DFT results

Crystal  Symmetry  Case  Method  Remark  Result
F-terminated rutile SnO2(110) (terminal fluorine 4.7 nm⁻², bridging fluorine 4.7 nm⁻²) with HF then adsorbed at a coverage of 3.1 nm⁻²  -  reaction HF(g) → HF(surface, split or whole), A = 1.29 nm² per surface cell  HSE06//r2SCAN+rVV10  not checked against measurements; a rebuilt layer, which a real surface needn't reach; sensitive to the slab's thickness  mean reaction energy (from zero up to this coverage) -0.42 eV; mean reaction energy (from 1.6 per nm² up to this coverage) -0.58 eV
the gas-phase dissociative ionization e⁻ + HfMeF2 → HfF2⁺ + CH3 + 2 e⁻  -  -  B2GP-PLYP-D3(BJ)//ωB97X-D3(BJ)  not checked against measurements  thermochemical threshold energy at 0 K 10.66 eV
one Ru atom on substrate-free graphene with a hexagonal six-atom vacancy whose 6 undercoordinated edge atoms are exchanged for O  -  at its adsorption site  r2SCAN+rVV10  this method missed its lab check  distance from the sheet's mid-plane 0.04 Å
a 4-atom Ir cluster on Cu(100)  -  lowest form found, unreacted with the surface  PBEsol  the same calculation in r2SCAN+rVV10 missed its lab check; a larger cell may hold a lower, longer shape  binding energy per atom against isolated adatoms (positive if bound) 1.02 eV; energy per atom relative to the bulk metal 1.61 eV; binding energy per atom against free atoms (positive if bound) 6.77 eV; energy to split into adsorbed clusters of 2 and 2 atoms 2.00 eV
gas-phase reaction Mo(cyclo[CH2CHCHCHCHCHCH])(CO)2 + cyclo[NHSiH2NHSiH2] → MoH(cyclo[CH2CHCHCHCHCHCH])(cyclo[NSiH2NHSiH2])(CO)2  -  second reactant: a molecular model of a silazane ring of two Si; surface modeled: silicon nitride  ωB97X-D3(BJ)  -  Hirshfeld charge on the Mo in the product 0.41 e
bare Si(100) in the p(2×2) buckled-dimer reconstruction  -  C atom (in C3H9OSi; bonded to 3 H and Si; one of 3 alike) of reacted SiMe3(OMe) (split into C3H9OSi (on Si) and CH3 (on Si)), 0.85 nm⁻² coverage  HSE06 ΔSCF on r2SCAN+rVV10 geometries  not checked against measurements; other products may be lower  core-level C 1s binding-energy shift (relative to C bonded to 3 H and Si in gaseous SiMe3(OMe)) -0.69 eV
ferroelectric lithium tantalate  #161  zinc in an interstitial position  DD-RSH-CAM  a lower state may be missing; a further charge may be stable; this method missed its lab check  lowest stable charge 0.00 e
tetragonal TaAs (tantalum arsenide)  #109  self-supporting film (orientation (112), thickness 0.67 nm), asymmetric slab of 6 atomic layers, Ta-terminated top surface, T = 300 K, transport along [1-10]  r²SCAN  not checked against measurements; magnetic here, unlike the bulk, perhaps spuriously; functionals differ widely on its moments; very sensitive to the Fermi level  ballistic conductance per width 1.51 G₀/nm; ballistic conductance per cross-sectional area 0.174 ×10¹⁵ S/m²; ratio to the bulk's ballistic conductance per area 3.97; ratio to the bulk's conductivity (at the same constant relaxation time) 1.60; share of the ballistic conductance in the majority spin channel 38 %
Ta at the coincidence interface of Mo(110) with Ti-terminated TiN(111)  -  substituting on the most open Mo site, one solute atom per 0.98 nm², matched at 14:13 surface cells, rotated by 0.8°, TiN strained by 0.2% and -2.7%  r²SCAN  not checked against measurements; an idealized interface, with no sites tried inside the TiN  segregation energy from a substitutional site in bulk Mo (negative if bound) 0.19 eV
zinc blende aluminum phosphide  #216  aluminum-site zinc, q = -1, n_def = 1 × 10²⁰ cm⁻³, no scattering by free carriers  r2SCAN + T-matrix and Boltzmann transport  this method missed its lab check on dopants that give free carriers; the defect's scattering is probably a little low  mean phonon-defect scattering rate (1 THz) 0.093 ns⁻¹; mean phonon-defect scattering rate (1.5 THz) 0.70 ns⁻¹; mean phonon-defect scattering rate (2 THz) 4.3 ns⁻¹; mean phonon-defect scattering rate (3 THz) 170 ns⁻¹; mean phonon-defect scattering rate (4 THz) 77 ns⁻¹; mean phonon-defect scattering rate (6 THz) 67 ns⁻¹
F transfer from adsorbed SiFI to the Ni/Si-terminated NiSi(010) surface (unit cell with b < a < c) to give SiI* and F*  -  -  RPBE//rev-vdW-DF2  a much lower path may exist  activation barrier from the adsorbed reactant 1.05 eV
a-In–Ga–Zn–O with cation ratio In:Ga:Zn = 2:2:1  -  O atom (bonded to 3 In at 2.06 to 2.18 Å), pristine, quenched model 5  r²SCAN  such values missed their lab check; a learned potential made the glass  quadrupole coupling C_Q of ¹⁷O 5.28 MHz; field-gradient asymmetry η 0.59